With r²SCAN, we obtain for HfZr₂SiO₈ (Cm) (remark: doubtful) a mean electron mass of 0.99 electron masses. With r2SCAN+rVV10, we obtain for TeSnO₄ (Cmmm) a mean electron mass of 0.43 electron masses. With GGA-PBEsol, we obtain for Cd3ZnTe4 (Pm) a mean electron mass of 0.06 electron masses. Calculations on CaZn₂P₂ (P-3m1) with SCAN yield a mean electron mass of 0.33 electron masses. With LAK, we obtain for LiSbTe₂ (R-3m) (remark: doubtful) a mean electron mass of 0.23 electron masses. With r²SCAN, we obtain for TiWO₅ (Pmc2₁) (remark: doubtful) a mean electron mass of 1.51 electron masses. In the lab, Ga2O3 (β, C2/m) shows an electron mass of 0.28 m_e. Calculations on Ga₂O₃ (P3₁21) with PW91 yield a mean electron mass of 0.30 electron masses. Calculations on SnZrO3 (P4mm) with GGA-PBE yield a mean electron mass of 0.34 electron masses. With GGA-PBE, we obtain for WMoO₆ (Amm2) (+1.5% uniaxial strain along [010]) a mean electron mass of 0.49 electron masses. Calculations on Sb₃AsSe₃ (R3m) (+2.4% uniaxial strain along [1-100]) with PBE+D3 (remark: doubtful) yield a mean electron mass of 0.90 electron masses. With PBE+D3(BJ), we obtain for Hf₂TiSnS₈ (Cm) (-1.5% biaxial strain in the (100) plane) a mean electron mass of 0.49 electron masses. With GGA-PBEsol, we obtain for matlockite PbFCl (at 1 GPa) a mean electron mass of 0.41 electron masses. With GGA-PBEsol, we obtain for cubic perovskite KPbCl₃ a mean electron mass of 0.25 electron masses. Calculations on In₈TeSSe₆ (Cm) (-0.8% biaxial strain in the (100) plane) with PBE+D3(BJ) yield a mean electron mass of 0.08 electron masses. With GGA-PBEsol, we obtain for InGaY₂N₄ (Pm) a mean electron mass of 0.12 electron masses. Calculations on Pb₂ZrTiO₆ (Amm2) (-1% uniaxial strain along [100]) with GGA-PBEsol (remark: doubtful) yield a mean electron mass of 0.47 electron masses. With LDA, we obtain for InGa₃P₄ (R3m) a mean electron mass of 0.11 electron masses. Calculations on MgZnO₂ (P3m1) (-0.75% uniaxial strain along [0001]) with PBE+D3 yield a mean electron mass of 0.27 electron masses. With GGA-PBE, we obtain for InGaO3 (R32) a mean electron mass of 0.16 electron masses. Calculations on Al₂AsSb (P3m1) with r²SCAN yield a mean electron mass of 0.13 electron masses. Calculations on TlGaSeTe (Pm) with GGA-PBEsol (remark: doubtful: the gap is so narrow that the bands may be inverted) yield a mean electron mass of 0.44 electron masses. When TiO2 (I41/amd) is measured, the electron mass is 1 m_e (anatase, approximate). Calculations on anatase TiO₂ (I4₁/amd) with r²SCAN yield a mean electron mass of 0.62 electron masses. Calculations on Bi₄Ti₃O₁₂ (C2/m) (+0.8% biaxial strain in the (001) plane) with GGA-PBE yield a mean electron mass of 0.65 electron masses. With rVV10, we obtain for TiSiO4 (P2/c) (at 4 GPa) (remark: doubtful) a mean electron mass of 2.26 electron masses. Calculations on W₃MoS₈ (P-6m2) (+2.25% biaxial strain in the (0001) plane) with GFN1-xTB (tight binding) yield a mean electron mass of 0.80 electron masses. With GGA-PBEsol, we obtain for Pb2O3 (Cmcm) (-2% uniaxial strain along [100]) a mean electron mass of 0.50 electron masses. With PBE+D3(BJ), we obtain for CdMgZn₂Se₄ (P-42m) (+2.4% biaxial strain in the (110) plane, other dimensions held) a mean electron mass of 0.10 electron masses. With GGA-PBEsol, we obtain for InGaAl₂O₆ (Cm) (+1.5% biaxial strain in the (100) plane) a mean electron mass of 0.29 electron masses. Calculations on Ga₂BiAlO₆ (Cm) with r²SCAN yield a mean electron mass of 0.85 electron masses. Calculations on Ti₃GeO₈ (P2) (on the lattice of Sn3GeO8) with LAK yield a mean electron mass of 1.44 electron masses. Calculations on Al₄HfTiO₁₀ (Amm2) (+2.4% biaxial strain in the (001) plane) with GGA-PBEsol (remark: doubtful) yield a mean electron mass of 3.55 electron masses. Calculations on Sn₃S₅Se (P3m1) (+2% uniaxial strain along [11-20], other dimensions held) with PBE+D3(BJ) yield a mean electron mass of 0.39 electron masses.